DFT results

| Crystal | Symmetry | Theory | Result |
|---|---|---|---|
| InPuSn2Cl8 | P-1 | r²SCAN+U | mean Bader atomic volume of indium 32.5 Å3; mean Bader atomic volume of plutonium 20.9 Å3; mean Bader atomic volume of tin 26.0 Å3; mean Bader atomic volume of chlorine 33.8 Å3 |
| RbKAl2Sn2 | P4mm, No. 99 | r²SCAN | mean Bader atomic volume of rubidium 31.8 Å3; mean Bader atomic volume of potassium 24.7 Å3; mean Bader atomic volume of aluminum 17.6 Å3; mean Bader atomic volume of tin 48.3 Å3 |
| K5PPo | P4/mmm | r²SCAN+rVV10 | mean Bader atomic volume of potassium 25.5 Å3; mean Bader atomic volume of phosphorus 59.8 Å3; mean Bader atomic volume of polonium 74.0 Å3 |
| CaLaRh4In2 | P-6m2, No. 187 | r²SCAN | mean Bader atomic volume of calcium 13.7 Å3; mean Bader atomic volume of lanthanum 20.7 Å3; mean Bader atomic volume of rhodium 21.9 Å3; mean Bader atomic volume of indium 20.9 Å3 |
| Tl3InAt4 | I4/mmm, No. 139 | r²SCAN+rVV10 | mean Bader atomic volume of thallium 34.0 Å3; mean Bader atomic volume of indium 33.2 Å3; mean Bader atomic volume of astatine 53.3 Å3 |
| TiPd6Sb | P4/mmm, No. 123 | r²SCAN | mean Bader atomic volume of titanium 9.7 Å3; mean Bader atomic volume of palladium 16.2 Å3; mean Bader atomic volume of antimony 17.3 Å3 |
| NaCaAcBr6 | P-31c | r²SCAN+rVV10 | mean Bader atomic volume of sodium 10.2 Å3; mean Bader atomic volume of calcium 13.6 Å3; mean Bader atomic volume of actinium 25.6 Å3; mean Bader atomic volume of bromine 43.0 Å3 |
| Ca6P2N | P21/c, No. 14 | r²SCAN+rVV10 | mean Bader atomic volume of calcium 17.1 Å3; mean Bader atomic volume of phosphorus 42.8 Å3; mean Bader atomic volume of nitrogen 20.6 Å3 |
| Er2Mg2Ru | I4/mmm, No. 139 | r²SCAN | mean Bader atomic volume of erbium 18.9 Å3; mean Bader atomic volume of magnesium 24.9 Å3; mean Bader atomic volume of ruthenium 27.8 Å3 |
| HfTaCo2Ir2Zn2 | P-4m2, No. 115 | r²SCAN | mean Bader atomic volume of hafnium 12.1 Å3; mean Bader atomic volume of tantalum 12.7 Å3; mean Bader atomic volume of cobalt 12.9 Å3; mean Bader atomic volume of iridium 20.9 Å3; mean Bader atomic volume of zinc 11.3 Å3 |
| C5H18CeClO10 | P-1, No. 2 | r²SCAN+rVV10 | mean Bader atomic volume of cerium 16.8 Å3; mean Bader atomic volume of hydrogen 3.2 Å3; mean Bader atomic volume of carbon 6.9 Å3; mean Bader atomic volume of oxygen 17.0 Å3; mean Bader atomic volume of chlorine 30.9 Å3 |
| Zr2TiNi3PdAs4 | Pm | r²SCAN | mean Bader atomic volume of zirconium 13.6 Å3; mean Bader atomic volume of titanium 10.4 Å3; mean Bader atomic volume of nickel 13.2 Å3; mean Bader atomic volume of palladium 17.0 Å3; mean Bader atomic volume of arsenic 20.5 Å3 |